Calculations on NiMg8Ce in P4/m with r2SCAN yield an average volume per atom of 22 Å³/atom.
Calculations on Zn3Mg6La in P6/mmm (non-spin-polarized) with r2SCAN yield an average volume per atom of 22 Å³/atom.
With r2SCAN, we obtain for Co6MnW in P-6m2 an average volume per atom of 11 Å³/atom.
Calculations on Co2Re3MoP3 in Amm2 (non-spin-polarized) with r2SCAN yield an average volume per atom of 12 Å³/atom.